Simulation summary

crystal  space group  theory  hole effective mass (harmonic mean over directions) [m_0]
tetragonal MgZn3O4  I-42m  PBEsol  0.611